Simulation summary

| compound | symmetry | method | atomic volume [Å^3/atom] |
|---|---|---|---|
| Ga4ZnAg5 | C2/m | DFT-r2SCAN | 17.5 |
| InY6S4 | Cmcm | DFT-r2SCAN | 23.6 |